{"compound": "aqueous conversion of [Zr(C2H3O3)(OH)(H2O)5]²⁺ (dodecahedral, singlet, ligand bound by 1 alcohol OH and 1 carboxyl O, protonated at coordinated alcohol O) to [Zr(C2H2O3)(H2O)6]²⁺ (dodecahedral, singlet, ligand bound by 1 alcohol O and 1 carboxyl O)", "system": "balanced by liquid water; ligand, in any protonation state: glycolate", "method": "ωB97M-V/SMD//B3LYP-D4 with no outer waters", "remark": "not checked against measurements", "standard Gibbs free energy change at 25 °C [kJ/mol]": -5.7}